Task: estimate the r2SCAN result for Ca6RuN5 (space group Cmcm).
Answer: modulus of rigidity 24.6 GPa, modulus of elasticity in tension 67.0 GPa, Poisson's ratio ν 0.36, ρ 3.26 g/cm^3, bulk modulus 81.9 GPa and A^U 3.9